Computed values

We ran DFT (r2SCAN) on a GaN channel with a Ba2P2O7 dielectric (remark: a learned potential made the glass) and found that its density of the insulating layer is 3.91 g/cc and its insulator ε∞ is 2.56.
We ran r²SCAN+rVV10 on I4/mmm In(110) on I4/m Nb21S8(100) and found that its work of separation is 2.24 J m⁻², its minimum interfacial distance is 2.96 Å and its work function difference (In minus Nb21S8) is 0.150 eV.
We ran r²SCAN+rVV10 on a ZrSi2 (021)/InP (110) stack, coincidence cell 2 (remark: this method failed a lab check: work of separation) and found that its work of separation is 1.19 J m⁻².
We ran r²SCAN+rVV10 on a TiSe2 (0001)/Sc2Si2O7 (110) stack (remark: this method failed a lab check: work of separation) and found that its work of separation is 0.271 J m⁻².
When Pnma Co2Si(100) on Pm-3m Ca3BiN(110) is calculated with r²SCAN+rVV10 with HSE06 band edges (remark: this method failed a lab check: a barrier's change between two metals on one substrate), the n-type Schottky barrier height is 0.456 eV.
When the CaCN2 (11-20)/CuGaS2 (101) heterojunction, coincidence cell 2 is calculated with r²SCAN+rVV10 with HSE06 band edges, the hole barrier from CaCN2 into CuGaS2 is -1.03 eV and the electron barrier from CuGaS2 into CaCN2 is 1.64 eV.
We ran r²SCAN+rVV10 on NiAs-type nickel(II) telluride (space group P6_3/mmc) and found that its mass per unit volume is 8.59 g/cc, its energy relative to the most stable decomposition products is 35 meV/atom, its E_coh is 3.88 eV atom⁻¹ and its DOS at the Fermi level is 0.65 per eV per atom. Measurements on NiTe (P63/mmc) find a density of 8.08 g/cm³ (NiAs type, powder, pycnometry) and a cohesive energy of 660 kJ/mol (heats of formation).
We ran DFT (r2SCAN) on Fe3Ni12Zn (space group P4/mmm) and found that its G-modulus is 102 GPa and its Young's modulus E is 263 GPa.